First-principles data

## ruthenium (P63/mmc, hexagonal), Ru-site Ag at the energy barrier top for 1/3[1-100] shear on (0001)
RPBE on r2SCAN geometries results
remark: not checked against measurements; the reference site may not be converged
E_seg at the site nearest the fault plane, negative for binding: -0.697 eV

## silicon carbide (F-43m, cubic), Si_C at the (111) CTB, rotational twin, charge state 0
HSE06 on r2SCAN geometries results
remark: not checked against measurements
E_seg at the site nearest the fault plane, negative for binding: 0.005 eV
segregation energy at the lowest-energy site near the fault (negative = bound): -0.020 eV

## single Sb-for-Co substitution 3.0 Å under the mixed Co–Si termination of CoSi(100)
RPBE on rescaled rev-vdW-DF2 geometries results
remark: the same calculation in rev-vdW-DF2 missed its lab check on pure metals; run without spin, though it may be magnetic; metastable, as a structure with a displaced host atom lies over 1 eV lower; reference state: metastable, as a structure with a displaced host atom lies over 1 eV lower
E_seg (vs. equivalent site 4.3 Å deep, negative when this site is preferred): -0.91 eV

## copper (Fm-3m, cubic), Cu-site Ta at the energy barrier top for 1/6[11-2] shear on (111)
PBEsol on r2SCAN geometries results
remark: not checked against measurements
E_seg at the site nearest the fault plane, negative for binding: -0.056 eV

## GaN (P63mc), Sb on Ga's site at the prismatic stacking fault on (11-20), with a shift of 1/2[1-101], charge 0
PBEsol on r2SCAN geometries results
remark: not checked against measurements
E_seg at the site nearest the fault plane, negative for binding: -1.484 eV